formula  space group  functional  avg. distance from Ti to its 4 NNs [Å]
HfO$_{8}$TiZr$_{2}$  Amm2  DFT (PBEsol)  1.960